Simulation summary

At the HSE level, Cs4TlPb2SbF12 [R-3] shows a calculated minimum direct energy gap of 4.43 eV, a calculated band gap including spin-orbit coupling of 3.57 eV, a mass density of 5.42 g/cm^3 and an E_hull (compound itself excluded from the hull) of 31 meV/atom.
According to r2SCAN+rVV10, hexagonal K2Hg [P6_3/mmc] has a mass density of 3.10 g/cm^3, an E_hull (compound itself excluded from the hull) of 112 meV/atom, a cohesive energy of the solid of 0.91 eV/atom and a Fermi-level density of states of 0.57 per eV per atom.
According to r²SCAN, the (010) orthorhombic BaSi4O9 surface [Pbcm] has an E_surf of 0.51 J/m2.
According to r2SCAN+rVV10, Zr6VBr11 [P-1] has a ΔE_f of -1.28 eV/atom.
According to r²SCAN, monoclinic Ta8SeS [P2_1/m] has a mass density of 14.26 g/cm^3, an E_hull (compound itself excluded from the hull) of 98 meV/atom, a cohesive energy of the solid of 7.20 eV/atom and a Fermi-level density of states of 0.63 per eV per atom.
According to r²SCAN, the (010) orthorhombic RbLi6(BO3)2F surface [Pnma] has an E_surf of 0.36 J/m2.
At the r²SCAN level, the (301) tetragonal TiMo2B2 surface [P4/mbm] shows a work function φ of 4.16 eV.
At the r²SCAN level, rhombohedral LiTa(BO3)2 [R-3] shows a ΔE_f of -2.73 eV/atom.